Calculated properties

According to PBEsol on HSE06 geometries, a Hf–O defect pair (Hf_La–O_i) in hexagonal lanthanum oxide in P-3m1, No. 164 (charge 0, spin 1/2, about Cs symmetry, nucleus: La with 7 O at 2.28 to 2.78 Å, 5.49 Å from the atom with the most spin) (remark: this charge is never the stable one) has a net spin within the atom's Voronoi cell of 0.002 electrons.
At the HSE level, an In–Li defect pair (In_Hf–Li_i) in monoclinic hafnium oxide (charge -1, spin 1/2, about C1 symmetry, nucleus: Hf with 7 O at 2.08 to 2.24 Å, 3.23 Å from the atom with the most spin) (remark: this charge is never the stable one) shows a net spin within the atom's Voronoi cell of 0.148 electrons, a local s-channel spin population (PAW-sphere projection) of 0.001 electrons, a net p-electron spin within the atom's projector augmented-wave sphere of 0.002 electrons and a d-projected spin magnetization within the atom's PAW sphere of 0.124 electrons.
According to r²SCAN on HSE06 geometries, a substitutional Tc impurity at the Zr site (Tc_Zr) in monoclinic zirconia in P21/c, No. 14 (charge 0, spin 3/2, about C1 symmetry, nucleus: Tc with 6 O at 1.94 to 2.16 Å, part of the defect and with the most spin) has a net spin within the atom's Voronoi cell of 2.382 electrons.
According to DD-PBE0 on HSE06 geometries, P on Si's site next to P on Si's site in HfSiO4 in I41/amd (charge -1, spin 1/2, about C1 symmetry, nucleus: Si with 4 O at 1.61 to 1.63 Å, 5.48 Å from the atom with the most spin) (remark: this charge is never the stable one) has a net spin within the atom's Voronoi cell of 0.001 electrons.
At the PBEsol on HSE06 geometries level, a vacancy–H defect pair (V_P–H_i) in gallium phosphide (charge -1, spin 1/2, about Cs symmetry, nucleus: P with 4 Ga at 2.35 to 2.42 Å, 5.78 Å from the atom with the most spin, mean of 2 alike) shows a net spin within the atom's Voronoi cell of 0.030 electrons.
At the HSE level, a C–La defect pair (C_O–La_Zr) in HZO in Pc, No. 7 (polar orthorhombic phase, Hf and Zr in alternate (001) planes, charge 0, spin 1/2, on the O site with 1 Hf and 2 Zr at a mean 2.11 Å, about C1 symmetry, nucleus: La with 7 O at 2.33 to 2.97 Å and 1 C at 2.53 Å, part of the defect, 2.53 Å from the atom with the most spin) shows a net spin within the atom's Voronoi cell of 0.022 electrons, a net p-electron spin within the atom's projector augmented-wave sphere of 0.001 electrons, a d-projected spin magnetization within the atom's PAW sphere of 0.008 electrons and a N_f↑ − N_f↓ in the atom's PAW sphere of 0.004 electrons.
At the DD-PBE0 on HSE06 geometries level, vanadium (V, which isn't a vacancy) on Al's site in wurtzite AlN in P63mc (charge 0, spin 1, about C3v symmetry, nucleus: V with 4 N at 1.96 to 2.01 Å, part of the defect and with the most spin) shows a net spin within the atom's Voronoi cell of 1.848 electrons.
At the r²SCAN on HSE06 geometries level, an In–Ni defect pair (In_Si–Ni_i) in silicon (charge 0, spin 1/2, about Cs symmetry, nucleus: Si with 3 Si at 2.33 to 2.35 Å, 1 Ni at 2.35 Å and 1 In at 2.68 Å, 2.35 Å from the atom with the most spin, mean of 2 alike) shows a net spin within the atom's Voronoi cell of 0.102 electrons.
At the HSE level, a vacancy–H defect pair (V_Ge–H_i) in germanium (at the measured lattice, charge -2, spin 1/2, about Cs symmetry, nucleus: Ge with 3 Ge at 2.47 to 2.54 Å and 1 H at 2.64 Å, with the most spin, mean of 2 alike) (remark: probably depends on the cell's size; sensitive to the k-mesh) shows a net spin within the atom's Voronoi cell of 0.159 electrons, a local s-channel spin population (PAW-sphere projection) of 0.046 electrons and a net p-electron spin within the atom's projector augmented-wave sphere of 0.065 electrons.
According to r²SCAN on HSE06 geometries, a substitutional Cl impurity at the C site next to a substitutional vanadium impurity at the Si site in 4H-silicon carbide (4H polytype, charge +2, spin 1, on the quasi-cubic site of C and the quasi-cubic site of Si, about C3v symmetry, nucleus: Si with 4 C at 1.84 to 1.91 Å, 3.17 Å from the atom with the most spin, mean of 6 alike) has a net spin within the atom's Voronoi cell of 0.006 electrons.
According to DD-PBE0 on HSE06 geometries, Re on Ga's site in wurtzite GaN in P63mc (charge +1, spin 1/2, about Cs symmetry, nucleus: Ga with 4 N at 1.93 to 1.97 Å, 3.15 Å from the atom with the most spin) has a net spin within the atom's Voronoi cell of 0.000 electrons.
According to PBEsol on HSE06 geometries, a C–Hf defect pair (C_Si–Hf_Si) in β-silicon nitride (charge -3, spin 1/2, about C1 symmetry, nucleus: Si with 4 N at 1.69 to 1.75 Å, 4.06 Å from the atom with the most spin) has a net spin within the atom's Voronoi cell of 0.009 electrons.
According to HSE, a Ga–vacancy defect pair (Ga_Al–V_O) in alpha-alumina (charge -1, spin 1/2, about C1 symmetry, nucleus: Al with 5 O at 1.79 to 2.09 Å, 2.51 Å from the atom with the most spin) has a net spin within the atom's Voronoi cell of 0.137 electrons, a local s-channel spin population (PAW-sphere projection) of 0.031 electrons, a net p-electron spin within the atom's projector augmented-wave sphere of 0.034 electrons and a d-projected spin magnetization within the atom's PAW sphere of 0.012 electrons.
At the HSE level, Mg on Ga's site next to Sn on Ga's site in beta-Ga2O3 in C2/m (charge +1, spin 1/2, on the Ga site with 6 O at a mean 2.00 Å and the Ga site with 6 O at a mean 2.00 Å, about C1 symmetry, nucleus: Sn with 6 O at 1.99 to 2.11 Å, part of the defect, 4.82 Å from the atom with the most spin) shows a net spin within the atom's Voronoi cell of 0.000 electrons.